DFT results

Calculations on Rh(C2H4)2(acac) adsorbed on Rh(111) precovered with 15.9 Si per nm² (1.57 nm² cell, acac: acetylacetonate) with rev-vdW-DF2 (remark: this method missed its lab check on clean surfaces; it may split as it lands; it binds differently on the clean surface) yield a change in adsorption energy relative to the clean surface (positive = weaker binding) of 1.46 eV.

With rev-vdW-DF2, we obtain for Ir(MeCp)(chd) adsorbed on Ir(111) precovered with 1.2 (MeCp) per nm² (1.61 nm² cell, chd: 1,3-cyclohexadiene) (remark: this method missed its lab check on clean surfaces; it binds differently on the clean surface) a change in adsorption energy relative to the clean surface (positive = weaker binding) of 0.30 eV.

Calculations on O-precovered Mo(110) (10.7 O per nm²) with adsorbed HI (in-plane cell area 1.12 nm²) with RPBE//rev-vdW-DF2 (remark: the same calculation in rev-vdW-DF2 missed its lab check on clean surfaces; an adsorbed state may be short-lived; the layer has a lower arrangement that the search missed) yield a change in adsorption energy relative to the clean surface (positive = weaker binding) of 0.08 eV.

Calculations on Co(EtCp) adsorbed on Si-terminated CoSi2(111) precovered with 16.1 Si per nm² (in-plane cell area 1.49 nm²) with RPBE//rev-vdW-DF2 (remark: the same calculation in rev-vdW-DF2 missed its lab check on clean surfaces; the clean surface's cell may differ in width) yield a change in adsorption energy relative to the clean surface (positive = weaker binding) of 0.39 eV.